Ti3C2Ge (P63/mmc), Sn substituting for Ge, 25% Sn; DFT (PBEsol); lattice parameter along the a axis: 3.078 angstrom; unit-cell parameter c: 17.92 angstrom; avg. dopant–NN distance (12 neighbors): 3.007 angstrom; volume change per atom: 2.021 %
CdZn3SSe3 (R3m, rhombohedral), neutral Li interstitial defect (Li_i), periodic cell with 32 atoms; DFT-LDA; maximum change in position of a host atom: 0.198 angstrom